Calculated properties

Q: What does r2SCAN on r2SCAN+rVV10 geometries give for a C atom (in C6H14N; bonded to 3 H and C; one of 4 alike) of the adsorbed product of the step SiH3(NiPr2) → SiH3* + NiPr2* on bare Ru(0001) (coverage 0.99 per nm²) (remark: the product may have lower forms; a charge-transfer final state, so the main line may lie higher)?
A: The QTAIM charge of C in the presence of the core hole, including the hole's charge is -1.09 e and the Bader electrons gained by the adsorbate upon core-hole creation (overestimates the charge transfer) is 0.61.

Q: What does r2SCAN on r2SCAN+rVV10 geometries give for a C atom (in C6H17HfN2; bonded to 3 H and N; 3.2 Å above the adsorbate-free surface's top heavy atom) of the adsorbed product of the step O-Hf(NEtMe)3* + H2 → O-HfH(NEtMe)2* + HNEtMe (earlier: Hf(NEtMe)4 binds at O-H and loses NEtMe as HNEtMe) on (101) surface of α-cristobalite SiO2 with a single-silanol density of 4.9 nm⁻² (coverage 0.61 per nm²) (remark: the product may have lower forms)?
A: The atoms-in-molecules (AIM) charge on C in the ground state is 0.36 e, the QTAIM charge of C in the presence of the core hole, including the hole's charge is -0.77 e and the Bader electrons gained by the adsorbate upon core-hole creation (overestimates the charge transfer) is 0.10.

Task: estimate the r2SCAN on r2SCAN+rVV10 geometries result for a C atom (bonded to H, 2 C and Hf; one of 5 alike) of intact adsorbed HfCp(NMe2)3 on bare Si(100), with buckled dimers (p(2×2)) (coverage 0.85 per nm²) (remark: partly dissociated, with a bond stretched by over 18%).
Answer: atoms-in-molecules (AIM) charge on C in the ground state -0.10 e and range of initial-state C 1s core-level shifts among like atoms (max − min) 0.16 eV

Task: estimate the r2SCAN on r2SCAN+rVV10 geometries result for a C atom (in C8H10O2Ru; bonded to 3 H and C; 5.6 Å above the adsorbate-free surface's top heavy atom) of the adsorbed product of the step Ru(dmbd)(CO)3 → Ru(dmbd)(CO)2* + CO* (dmbd = 2,3-dimethylbutadiene) on clean (100) surface of TiN (coverage 0.86 per nm²) (remark: the product may have lower forms; the hole is probably overscreened in this small cell; a charge-transfer final state, so the main line may lie higher).
Answer: QTAIM charge of C in the presence of the core hole, including the hole's charge -1.11 e and Bader electrons gained by the adsorbate upon core-hole creation (overestimates the charge transfer) 0.68